Computed values

| Formula | Space group | Case | Functional | Remark | Result |
|---|---|---|---|---|---|
| KBaSb (potassium barium antimonide) | P31m | Sn substitutional on Sb (next to 3 Ba and 6 K), 1 in 18 | DFT-PBEsol | - | total magnetic moment per cell 1 Bohr magnetons; largest atomic spin magnetic moment 0.441 Bohr magnetons |
| BaMg2Sb2 (barium magnesium antimonide) | C2/c | Se substitutional on Sb, 1 in 16 | HISS | doubtful | total magnetic moment per cell 1 Bohr magnetons |
| Cd2YSbO6 | R3 | Mo substitutional on Sb, 1 in 4 | DFT (r2SCAN) | - | total magnetic moment per cell 0.972 Bohr magnetons; largest atomic spin magnetic moment 0.601 Bohr magnetons |
| 2H-CuYO2 | - | Ir substitutional on Cu, 25% Ir | DFT (r2SCAN) | doubtful: the moment doesn't fit the electron count, so bands are partly filled on this k-mesh | total magnetic moment per cell 1.156 Bohr magnetons; largest atomic spin magnetic moment 0.759 Bohr magnetons |
| Rb2LiVO4 (rubidium lithium vanadium oxide) | Cmc21 | neutral Rb interstitial, 32-atom cell | SCAN | - | total magnetic moment per cell 1 Bohr magnetons; largest atomic spin magnetic moment 0.819 Bohr magnetons |
| Rb2NiCl5 (rubidium nickel chloride) | I4mm | K substitutional on Rb, 1 in 8 | DFT (r2SCAN) | - | total magnetic moment per cell 4 Bohr magnetons; largest atomic spin magnetic moment 0.857 Bohr magnetons |
| chalcopyrite CuInSe2 | I-42d | Ni substituting for Cu, 25% Ni | DFT-PBEsol | doubtful: the moment doesn't fit the electron count, so bands are partly filled on this k-mesh | total magnetic moment per cell 0.833 Bohr magnetons; largest atomic spin magnetic moment 0.524 Bohr magnetons |
| ZrV2Te6 (zirconium vanadium telluride) | - | Bi substitutional on Te (next to 2 V and 1 Zr) in a sheet, 1 in 18 | v2-sregTM | doubtful | total magnetic moment per cell 9.87 Bohr magnetons |